Calculations on the Oᵢ-Hᵢ associate in 4H-SiC (polytype 4H, total charge Q = -1) with DFT (r2SCAN) (remark: such values missed their lab check) yield a C 1s XPS binding energy shift from the pristine host (initial-state approximation, one atom 1.7 Å away from the defect center) of -1.09 eV, an initial-state C 1s BE shift vs. the perfect crystal (avg. of 2 atoms, 2.0 Å from defect center) of -0.81 eV, a C 1s XPS binding energy shift from the pristine host (initial-state approximation, one atom 2.9 Å away from the defect center) of 0.42 eV, an initial-state C 1s BE shift vs. the perfect crystal (avg. of 2 atoms, 3.2 Å from defect center) of -0.41 eV, a C 1s XPS binding energy shift from the pristine host (initial-state approximation, one atom 3.4 Å away from the defect center) of -0.59 eV and a C 1s XPS binding energy shift from the pristine host (initial-state approximation, one atom 4.5 Å away from the defect center) of -0.51 eV.